Computed values

hydrogen-passivated germanium (111) surface, reaction Si3H8(g) + H* → Si2H5* + SiH4(g) (exchange with a surface group; the molecule's Si atom gives one of its own H atoms to the leaving group, and takes the surface's) at a surface Ge atom, 1.25 nm² cell / transition-state theory on rev-vdW-DF2//r2SCAN+rVV10 (remark: not checked against measurements) / log10 of the reaction rate per free site in s⁻¹ from the gas at 1 Torr and 300 °C: -10.3 / log10 of the reaction rate per free site in s⁻¹ from the gas at 1 Torr and 400 °C: -8.5 / log10 of the reaction rate per free site in s⁻¹ from the gas at 1 Torr and 500 °C: -7.2 / base-10 logarithm of the rate constant (s⁻¹) at 300 °C, with the adsorbed state as the initial state: -1.3 / base-10 logarithm of the rate constant (s⁻¹) at 400 °C, with the adsorbed state as the initial state: 0.7 / base-10 logarithm of the rate constant (s⁻¹) at 500 °C, with the adsorbed state as the initial state: 2.1
β-Si3N4(0001) with 6.0 NH2 and 6.0 NH per nm², reaction N-H* + AlMe2Cl → N-AlMeCl* + CH4 (first ligand exchange), 1.50 nm² cell / transition-state theory on RPBE//r2SCAN+rVV10 (remark: r2SCAN+rVV10 missed its lab check on barriers) / log10 of the reaction rate per free site in s⁻¹ from the gas at 1 Torr and 300 °C: -5.5 / log10 of the reaction rate per free site in s⁻¹ from the gas at 1 Torr and 400 °C: -4.7 / base-10 logarithm of the rate constant (s⁻¹) at 100 °C, with the adsorbed state as the initial state: -4.1 / base-10 logarithm of the rate constant (s⁻¹) at 200 °C, with the adsorbed state as the initial state: -0.5 / base-10 logarithm of the rate constant (s⁻¹) at 300 °C, with the adsorbed state as the initial state: 1.9 / base-10 logarithm of the rate constant (s⁻¹) at 400 °C, with the adsorbed state as the initial state: 3.5
otherwise hydrogen-covered silicon (110) surface, reaction Si2H6(g) → Si2H5* + H* (dissociative adsorption; Si2H5 goes to the Ge atom and H to the Si atom) at two bonded surface atoms (bare Si and bare Ge), 1.25 nm² cell / transition-state theory on r2SCAN+rVV10 (remark: this method missed its lab check on barriers) / log10 of the reaction rate per free site in s⁻¹ from the gas at 1 Torr and 400 °C: 1.8 / log10 of the reaction rate per free site in s⁻¹ from the gas at 1 Torr and 600 °C: 1.8 / log10 of the reaction rate per free site in s⁻¹ from the gas at 1 Torr and 800 °C: 1.9 / log10 of the reaction rate per free site in s⁻¹ from the gas at 1 Torr and 1000 °C: 1.9 / base-10 logarithm of the rate constant (s⁻¹) at 400 °C, with the adsorbed state as the initial state: 9.6 / base-10 logarithm of the rate constant (s⁻¹) at 600 °C, with the adsorbed state as the initial state: 10.2
(111) surface of silicon with every outermost atom terminated by a single hydrogen atom, etch step (*Si)3Si• + NF3(g) → (*Si)3SiF + NF2(g) (the dangling bond taking F from NF3), 1.15 nm² cell / transition-state theory on rev-vdW-DF2//r2SCAN+rVV10 (remark: r2SCAN+rVV10 missed its lab check on barriers; semilocal DFT tends to lower or remove radicals' barriers) / log10 of the reaction rate per free site in s⁻¹ from the gas phase at 1 Torr and 25 °C: 4.2 / log10 of the reaction rate per free site in s⁻¹ from the gas phase at 1 Torr and 250 °C: 3.7 / log10 of the reaction rate per free site in s⁻¹ from the gas phase at 1 Torr and 600 °C: 3.7
α-cristobalite SiO2(101) with 4.9 single Si-OH groups per nm², reaction O-SiH(NMe2)2* + N2O → O-Si(NMe2)2(OH)* + N2 (oxidant's insertion; following O-H* + SiH(NMe2)3 → O-SiH(NMe2)2* + HNMe2; the grafted Si is bonded to one O of the surface), 1.63 nm² cell / transition-state theory on HSE06-D3(BJ)//r2SCAN+rVV10 (remark: not checked against measurements) / log10 of the reaction rate per free site in s⁻¹ from the gas at 1 Torr and 100 °C: -22.3 / log10 of the reaction rate per free site in s⁻¹ from the gas at 1 Torr and 200 °C: -16.9 / log10 of the reaction rate per free site in s⁻¹ from the gas at 1 Torr and 300 °C: -13.3 / log10 of the reaction rate per free site in s⁻¹ from the gas at 1 Torr and 400 °C: -10.8 / base-10 logarithm of the rate constant (s⁻¹) at 100 °C, with the adsorbed state as the initial state: -16.5 / base-10 logarithm of the rate constant (s⁻¹) at 200 °C, with the adsorbed state as the initial state: -10.3
otherwise H-covered 4H-SiC(0001) with bilayer steps, reaction N2(g) → N2* (addition to dangling bonds; one N atom bonds to each site) at an atom of a step's edge and a top atom bonded to it (bare C and bare Si), 2.62 nm² cell / transition-state theory on RPBE//r2SCAN+rVV10 (remark: r2SCAN+rVV10 missed its lab check on barriers) / log10 of the reaction rate per free site in s⁻¹ from the gas at 1 Torr and 1100 °C: -3.4 / log10 of the reaction rate per free site in s⁻¹ from the gas at 1 Torr and 1350 °C: -2.5 / log10 of the reaction rate per free site in s⁻¹ from the gas at 1 Torr and 1600 °C: -1.9